Simulation summary

Q: What does r²SCAN give for LiLu2NbO6 (space group P21/c) (-0.8% biaxial strain in the (010) plane)?
A: The electron effective mass m* is 1.29 m_0.